DFT results

When a neutral Se interstitial in Sr2Cu2ZrSe5 (C2/m) (30-atom cell) is calculated with HSE06 hybrid DFT, the calculated largest Eg near the Fermi energy is 1.158 eV and the calculated HOMO-LUMO gap is 1.158 eV.